Computed values

When MoO2Cl2 adsorbed on a full inhibitor layer of pyrrole (bound by pyrrole → C4H4N* + ½ H2; 3.9 per nm²), less one molecule per cell, on pristine (100) surface of TiN (simulation cell cross-section 1.78 nm²) is calculated with r²SCAN+rVV10, the nearest-neighbour distance from the molecule's Cl to surface Ti is 2.52 angstrom, the closest Mo···N contact, Mo of the molecule to N of an inhibitor is 2.15 angstrom, the nearest-neighbour distance from the molecule's O to surface Ti is 1.84 angstrom, the precursor Mo height relative to the top of the undisturbed layer (highest heavy atom) is -1.5 angstrom and the net charge of the adsorbed molecule by Bader charge analysis is -0.70 e.